gas-phase reaction Hf(NHiPr)(NMe2)3 → Hf(NH2)(NMe2)3 + propene
functional: CCSD(T)//PBE0-D3(BJ)
remark: not checked against measurements
molar enthalpy of reaction, Δ_rH_m, at 298 K: 68.8 kJ mol⁻¹